{"formula": "dissociation of adsorbed BH3 to adsorbed BH2 and H on Ir(111) with 3.1 preadsorbed acetylacetonate ligands per nm²", "case": "1.61 nm² cell, acac: acetylacetonate", "xc": "harmonic transition-state theory on optB88-vdW//rev-vdW-DF2", "remark": "the same calculation in rev-vdW-DF2 missed its lab check on clean surfaces' barriers; the layer has a lower arrangement that the search missed; the search may have missed a lower arrangement of the layer; any barrier to entering the layer is left out; no saddle was found on the path; further bonds break past the saddle", "log10 of the reaction probability per collision from the gas (300 °C, if the layer doesn't block it)": 0.0}
{"formula": "dissociation of adsorbed (CH3)3CNH2 into adsorbed CH3C(CH2)(CH3)NH2 and H on CH2CHCHCH2-precovered Ru(0001) (2.0 CH2CHCHCH2 per nm²)", "case": "surface cell area 1.02 nm²", "xc": "harmonic transition-state theory on RPBE//rev-vdW-DF2", "remark": "any barrier to entering the layer is left out; may be too fast, as any rise to the separated fragments isn't counted", "log10 of the reaction probability per collision from the gas (300 °C, if the layer doesn't block it)": -15.5}
{"formula": "C–O bond scission in CO* to give C* and O* on Mo(110) at a precoverage of 8.9 Cl/nm²", "case": "surface cell area 1.12 nm²", "xc": "harmonic transition-state theory on r²SCAN+rVV10//rev-vdW-DF2", "remark": "the same calculation in rev-vdW-DF2 missed its lab check on clean surfaces' barriers; the barrier may be too high, as the path starts above the reactants' lowest state; any barrier to entering the layer is left out", "log10 of the reaction probability per collision from the gas (300 °C, if the layer doesn't block it)": -5.3}
{"formula": "reaction Rh(MeCp)(chd)* → Rh(MeCp)* + chd* on Rh(100)", "case": "chd: 1,3-cyclohexadiene", "xc": "harmonic transition-state theory on optB88-vdW//rev-vdW-DF2", "remark": "the same calculation in rev-vdW-DF2 missed its lab check on barriers; the path may rise further; only an estimate, as no saddle converged", "log10 of the reaction probability per collision from the gas (300 °C)": 0.0}